DFT results

Formula, Space group, Theory, Density of states N(E) averaged over approximately EF ± 0.4 eV [states/eV per atom]
IrRh₂Al₈, #1, MN15-L, 0.301